{"compound": "ZrCoSi", "space_group": "P21/m", "system": "(010) surface, 5.7 Å film", "method": "DFT-HSE06", "work function φ [eV]": 4.3}
{"compound": "Rh2RuZr3", "space_group": "P-3m1", "method": "PET-OMAD-S (machine-learned potential)", "remark": "without LO-TO splitting", "top zone-centre optical mode [cm^-1]": 195}
{"compound": "LiCdBO3", "space_group": "P-1", "system": "(110) surface, 13.1 Å film", "method": "GAM", "E_vac − E_CBM [eV]": 2.5}
{"compound": "double perovskite CrCa2SbO6", "system": "(010)-oriented surface, 11.0 Å film", "method": "WC", "magnetic moment [μB/atom]": 0.2}
{"compound": "Fe3VZr2", "space_group": "P6_3/mmc", "system": "(10-10)-oriented surface, 4.3 Å film", "method": "DFT-r2SCAN", "remark": "doubtful", "avg. NN distance r_NN [Å]": 2.560, "slab thickness d between the centres of the outermost atoms [Å]": 2.903, "shortest interatomic distance [Å]": 2.383}
{"compound": "Co3Fe2", "system": "(0001) slab, about 8 Å thick ({111} on the underlying cubic axes), with Ni for the outermost Co", "method": "DFT-r2SCAN", "magnetic moment [μB/atom]": 2.1}
{"compound": "Zr8Ir5RhCo2", "space_group": "Cm", "method": "DFT-PBEsol", "volume per atom [A^3/atom]": 17}
{"compound": "PtRhFeMg", "space_group": "F-43m", "system": "point defect Mg_Fe⁰, 32-atom cell, from the pure elements", "method": "MACE-MPA-0 (machine-learned potential)", "energy of formation [eV]": -1.4}
{"compound": "B4CO4", "system": "(110) slab, about 12 Å thick (on the ordered crystal's own axes), with Se for the outermost O", "method": "DFT-HSE06", "calculated minimum direct band gap [eV]": 2.532}
{"compound": "Ga2In2BAs5", "space_group": "R3m", "method": "DFT-PBEsol", "Debye characteristic temperature from elastic data [K]": 291.2}
{"compound": "W2Nb2Ti3N7", "space_group": "P3m1", "method": "HISS", "near-Fermi-level density of states (DOS, window half-width ≈ 0.4 eV) [states/eV per atom]": 0.254}
{"compound": "Zn2Ta3N", "space_group": "P4_132", "system": "point defect Se_N, 1 in 4", "method": "vdW-DF3-opt2", "substitution energy E_sub [eV]": 4.7}
{"compound": "B11 AuTi", "space_group": "P4/nmm", "system": "point defect Ru_Ti, 1 in 16", "method": "DFT-HSE06", "near-Fermi-level density of states (DOS, window half-width ≈ 0.4 eV) [states/eV per atom]": 0.430}
{"compound": "ZnPd5", "space_group": "C2/m", "method": "DFT-HSE06", "near-Fermi-level density of states (DOS, window half-width ≈ 0.4 eV) [states/eV per atom]": 0.815}
{"compound": "ScSrSb", "space_group": "P4/nmm", "system": "point defect Sc_Sb⁰, 24-atom cell", "method": "DFT-r2SCAN", "near-Fermi-level density of states (DOS, window half-width ≈ 0.4 eV) [states/eV per atom]": 1.053}
{"compound": "In3Ga2AsSb4", "space_group": "Imm2", "method": "DFT-PBEsol", "volume per atom [A^3/atom]": 31}
{"compound": "MnCr2Se4", "space_group": "P-1", "system": "neutral Se interstitial, 28-atom cell", "method": "DFT-HSE06", "calculated largest spacing between adjacent energy levels near the Fermi level [eV]": 0.505, "calculated HOMO-LUMO gap [eV]": 0.505, "total magnetic moment per cell [μB]": 0.000, "largest on-site spin moment [μB]": 4.376}
{"compound": "Mo4W2TaTi2", "space_group": "C2/m", "system": "(100)-oriented surface, 12.7 Å film", "method": "rVV10", "work function φ [eV]": 4.5}
{"compound": "Sc2YN3", "space_group": "P4/nmm", "system": "(100)-oriented surface, 9.8 Å film", "method": "DFT-PBEsol", "E_vac − E_CBM [eV]": 2.7}
{"compound": "ordered MoSe1.5Te0.5", "space_group": "C2/m", "system": "ultrathin sheet, 1 layer", "method": "r²SCAN+D3(BJ)", "cleavage energy [J m-2]": 0.4}
{"compound": "NpLi2Na2O5", "space_group": "Cm", "method": "DFT-r2SCAN", "calculated HOMO-LUMO gap [eV]": 1.921}
{"compound": "Ti2PdZn", "space_group": "F-43m", "system": "Mn substituting for Ti (next to 4 Pd and 4 Ti), 1 in 16", "method": "DFT-HSE06", "near-Fermi-level density of states (DOS, window half-width ≈ 0.4 eV) [states/eV per atom]": 0.539, "degree of spin polarisation around E_F [%]": 31.54, "total magnetic moment per cell [μB]": 23.73, "largest on-site spin moment [μB]": 4.330}
{"compound": "Zr5Te6", "space_group": "P-3m1", "system": "Sn substituting for Zr (site 4 of 4), 1 in 15", "method": "PET-MAD-S 1.6 (machine-learned potential)", "substitution energy E_sub [eV]": 2.4}
{"compound": "AgBrCl", "system": "neutral Ag vacancy in a sheet, 36-atom cell, from the pure elements", "method": "DFT-r2SCAN", "energy of formation [eV]": 1.7}
{"compound": "Ni2Se3", "space_group": "R-3c", "system": "point defect V_Ni⁰, 30-atom cell, Ni-rich", "method": "DFT-HSE06", "remark": "doubtful: it includes the strain energy of another functional's geometry", "energy of formation [eV]": 1.4}
{"compound": "GaRh3", "space_group": "Pmmn", "system": "(100)-oriented surface, 6.6 Å film", "method": "DFT-PBEsol", "near-Fermi-level density of states (DOS, window half-width ≈ 0.2 eV) [states/eV per atom]": 1.213}
{"compound": "NiCo2Y3", "space_group": "P4/mmm", "system": "(110)-oriented surface, 4.7 Å film", "method": "PET-OMat-S (machine-learned potential)", "surface energy [J m-2]": 0.9}
{"compound": "Sr4Ba4Si3Ge", "space_group": "P-43m", "method": "PET-MAD-S 1.6 (machine-learned potential)", "G_Hill [GPa]": 14.43, "Young's modulus (Voigt–Reuss–Hill average) [GPa]": 36.92, "largest normal-mode wavenumber at the simulation cell's Brillouin-zone center [cm^-1]": 206.7, "excess enthalpy over a mechanical mixture of F-43m BaSrSi and F-43m BaSrGe [meV atom⁻¹]": -0.265, "Hill-averaged Poisson ratio": 0.279, "polycrystalline longitudinal elastic wave velocity v_l [km s⁻¹]": 3.575}
{"compound": "Ca2Ta2O7", "space_group": "Fd-3m", "system": "C substituting for O (next to 4 Ca), 1 in 28", "method": "DFT-PBEsol", "total magnetic moment per cell [μB]": 2}
{"compound": "PdTiZr", "space_group": "P4/mmm", "method": "DFT-r2SCAN", "near-Fermi-level density of states (DOS, window half-width ≈ 0.4 eV) [states/eV per atom]": 0.727}
{"compound": "Zn2AgMg", "space_group": "I4/mmm", "system": "point defect Al_Zn, 1 in 16", "method": "DFT-HSE06", "substitution energy E_sub [eV]": 0.2}
{"compound": "Al9In2GeAs2Sb10", "space_group": "P3m1", "system": "middle pair", "method": "DFT-HSE06", "calculated largest spacing between adjacent energy levels near the Fermi level [eV]": 0.271, "calculated HOMO-LUMO gap [eV]": 0.000}